Task: estimate the r²SCAN result for Ti<sub>4</sub>NbCo<sub>3</sub> (Pmmm).
Answer: σ<sub>abs</sub>/V for a small spherical nanoparticle in water at λ = 400–700 nm 10 μm²/μm³ and σ<sub>abs</sub>/V for a small spherical nanoparticle in water at λ = 700–1350 nm 4.1 μm²/μm³

Q: What does r²SCAN give for SrPt<sub>2</sub>SnSb (P4/nmm)?
A: The σ<sub>abs</sub>/V for a small spherical nanoparticle in water at λ = 400–700 nm is 27 μm²/μm³ and the σ<sub>abs</sub>/V for a small spherical nanoparticle in water at λ = 700–1350 nm is 7.3 μm²/μm³.

Task: estimate the r²SCAN result for Mg<sub>2</sub>In<sub>8</sub>Ga (P4/mmm).
Answer: σ<sub>abs</sub>/V for a small spherical nanoparticle in water at λ = 400–700 nm 4.3 μm²/μm³ and σ<sub>abs</sub>/V for a small spherical nanoparticle in water at λ = 700–1350 nm 1.2 μm²/μm³

Task: estimate the r²SCAN result for Ta<sub>2</sub>Co<sub>2</sub>RuIrZn<sub>2</sub> (P-4m2).
Answer: σ<sub>abs</sub>/V for a small spherical nanoparticle in water at λ = 400–700 nm 8.3 μm²/μm³ and σ<sub>abs</sub>/V for a small spherical nanoparticle in water at λ = 700–1350 nm 4.2 μm²/μm³

Task: estimate the r²SCAN result for SrPdPtGe<sub>2</sub> (I-4m2).
Answer: σ<sub>abs</sub>/V for a small spherical nanoparticle in water at λ = 400–700 nm 26 μm²/μm³ and σ<sub>abs</sub>/V for a small spherical nanoparticle in water at λ = 700–1350 nm 8.4 μm²/μm³

Q: What does r²SCAN give for Ti<sub>2</sub>SbS (R3m)?
A: The σ<sub>abs</sub>/V for a small spherical nanoparticle in water at λ = 400–700 nm is 14 μm²/μm³ and the σ<sub>abs</sub>/V for a small spherical nanoparticle in water at λ = 700–1350 nm is 4.7 μm²/μm³.

Q: What does r2SCAN+rVV10 give for Y6Bi2SbSe3 (C2/m)?
A: The σ<sub>abs</sub>/V for a small spherical nanoparticle in water at λ = 400–700 nm is 13 μm²/μm³ and the σ<sub>abs</sub>/V for a small spherical nanoparticle in water at λ = 700–1350 nm is 14 μm²/μm³.

Q: What does r²SCAN give for Mg<sub>2</sub>Pd<sub>2</sub>Zn<sub>3</sub> (C2/m)?
A: The σ<sub>abs</sub>/V for a small spherical nanoparticle in water at λ = 400–700 nm is 24 μm²/μm³ and the σ<sub>abs</sub>/V for a small spherical nanoparticle in water at λ = 700–1350 nm is 2.2 μm²/μm³.

Q: What does r²SCAN give for ZrPt2Au (I-4m2)?
A: The σ<sub>abs</sub>/V for a small spherical nanoparticle in water at λ = 400–700 nm is 6.7 μm²/μm³ and the σ<sub>abs</sub>/V for a small spherical nanoparticle in water at λ = 700–1350 nm is 3.4 μm²/μm³.

Q: What does r²SCAN give for Mo12P7 (P-6)?
A: The σ<sub>abs</sub>/V for a small spherical nanoparticle in water at λ = 400–700 nm is 11 μm²/μm³ and the σ<sub>abs</sub>/V for a small spherical nanoparticle in water at λ = 700–1350 nm is 3.6 μm²/μm³.

Q: What does r²SCAN give for Ti<sub>2</sub>Pd<sub>2</sub>Pt (Cmcm)?
A: The σ<sub>abs</sub>/V for a small spherical nanoparticle in water at λ = 400–700 nm is 9.3 μm²/μm³ and the σ<sub>abs</sub>/V for a small spherical nanoparticle in water at λ = 700–1350 nm is 5.7 μm²/μm³.

Task: estimate the r²SCAN result for SrRhIrB<sub>2</sub> (I-4m2).
Answer: σ<sub>abs</sub>/V for a small spherical nanoparticle in water at λ = 400–700 nm 16 μm²/μm³ and σ<sub>abs</sub>/V for a small spherical nanoparticle in water at λ = 700–1350 nm 9.4 μm²/μm³

Task: estimate the r²SCAN result for VRh2Ir8 (C2/m).
Answer: σ<sub>abs</sub>/V for a small spherical nanoparticle in water at λ = 400–700 nm 6.8 μm²/μm³ and σ<sub>abs</sub>/V for a small spherical nanoparticle in water at λ = 700–1350 nm 1.8 μm²/μm³

Task: estimate the r²SCAN result for Ag1 N1 Zr3 (#63).
Answer: σ<sub>abs</sub>/V for a small spherical nanoparticle in water at λ = 400–700 nm 18 μm²/μm³ and σ<sub>abs</sub>/V for a small spherical nanoparticle in water at λ = 700–1350 nm 5.0 μm²/μm³

Task: estimate the r²SCAN result for NaZn<sub>4</sub>Sb<sub>3</sub> (P6<sub>3</sub>/mmc).
Answer: σ<sub>abs</sub>/V for a small spherical nanoparticle in water at λ = 400–700 nm 5.2 μm²/μm³ and σ<sub>abs</sub>/V for a small spherical nanoparticle in water at λ = 700–1350 nm 1.1 μm²/μm³

Q: What does r²SCAN give for Ga<sub>6</sub>Al<sub>5</sub> (C2/m)?
A: The σ<sub>abs</sub>/V for a small spherical nanoparticle in water at λ = 400–700 nm is 3.5 μm²/μm³ and the σ<sub>abs</sub>/V for a small spherical nanoparticle in water at λ = 700–1350 nm is 1.1 μm²/μm³.

Q: What does r2SCAN+rVV10 give for Sn5GeSe6 (C2/m)?
A: The σ<sub>abs</sub>/V for a small spherical nanoparticle in water at λ = 400–700 nm is 8.0 μm²/μm³ and the σ<sub>abs</sub>/V for a small spherical nanoparticle in water at λ = 700–1350 nm is 2.0 μm²/μm³.

Q: What does r²SCAN give for Hf<sub>2</sub>NiRu (P4/mmm)?
A: The σ<sub>abs</sub>/V for a small spherical nanoparticle in water at λ = 400–700 nm is 13 μm²/μm³ and the σ<sub>abs</sub>/V for a small spherical nanoparticle in water at λ = 700–1350 nm is 6.6 μm²/μm³.

Task: estimate the r²SCAN result for BaRh<sub>2</sub>BiSb (P2<sub>1</sub>/m).
Answer: σ<sub>abs</sub>/V for a small spherical nanoparticle in water at λ = 400–700 nm 25 μm²/μm³ and σ<sub>abs</sub>/V for a small spherical nanoparticle in water at λ = 700–1350 nm 7.1 μm²/μm³

Task: estimate the r²SCAN result for ScMgIrZn (F-43m).
Answer: σ<sub>abs</sub>/V for a small spherical nanoparticle in water at λ = 400–700 nm 18 μm²/μm³ and σ<sub>abs</sub>/V for a small spherical nanoparticle in water at λ = 700–1350 nm 6.5 μm²/μm³

Q: What does r²SCAN give for HfNbMoZn (P4mm)?
A: The σ<sub>abs</sub>/V for a small spherical nanoparticle in water at λ = 400–700 nm is 10 μm²/μm³ and the σ<sub>abs</sub>/V for a small spherical nanoparticle in water at λ = 700–1350 nm is 4.3 μm²/μm³.

Q: What does r²SCAN give for VFe<sub>6</sub>Si (P4/mmm)?
A: The σ<sub>abs</sub>/V for a small spherical nanoparticle in water at λ = 400–700 nm is 12 μm²/μm³ and the σ<sub>abs</sub>/V for a small spherical nanoparticle in water at λ = 700–1350 nm is 3.9 μm²/μm³.

Q: What does r²SCAN give for Ti<sub>2</sub>Mo (I4/mmm)?
A: The σ<sub>abs</sub>/V for a small spherical nanoparticle in water at λ = 400–700 nm is 11 μm²/μm³ and the σ<sub>abs</sub>/V for a small spherical nanoparticle in water at λ = 700–1350 nm is 4.6 μm²/μm³.

Q: What does r²SCAN give for Pd<sub>3</sub>Pt<sub>3</sub>Ag<sub>2</sub> (C2/m)?
A: The σ<sub>abs</sub>/V for a small spherical nanoparticle in water at λ = 400–700 nm is 16 μm²/μm³ and the σ<sub>abs</sub>/V for a small spherical nanoparticle in water at λ = 700–1350 nm is 3.0 μm²/μm³.